Calculated properties

Compound	System	Method	Remark	Result
pristine Ru(0001) surface	reaction aniline → NHPh* + H* (dissociative adsorption), 1.01 nm² supercell	r2SCAN+rVV10	-	d(H–N) at the TS (bond cleaved) 1.45 Å; lower bound on ν_imag at the transition state 1335 1/cm
amorphous SiO2 with 4.1 OH per nm²	reaction O-H* + TaCl5 → O-TaCl4* + HCl at a full inhibitor layer of (dimethylamino)trimethylsilane (bound by SiMe3(NMe2) + H* → SiC3H9* + C2H7N; 2.8 per nm²), 1.45 nm² cell	r2SCAN+rVV10	one patch of a glass that a learned potential made; the slab has a lower form	Bader net atomic charge of the reacting O at the saddle point -1.46 e; Bader net atomic charge of the reacting H at the saddle point 0.45 e; Bader net atomic charge of the reacting Ta at the saddle point 2.69 e; Bader net atomic charge of the reacting Cl at the saddle point -0.46 e